At the rev-vdW-DF2 level, RuCl2(CO)3 adsorbate on RuSi(110) in the CsCl structure, terminated by both Ru and Si, carrying 5.1 preadsorbed Cl per nm² (lateral cell area: 0.97 nm²) (remark: this method missed its lab check on clean surfaces; the surface itself rearranges; an adsorbed state may be short-lived) shows an adsorption energy, with more negative values meaning stronger binding of -2.06 eV and a change in adsorption energy relative to the clean surface (positive = weaker binding) of 1.09 eV.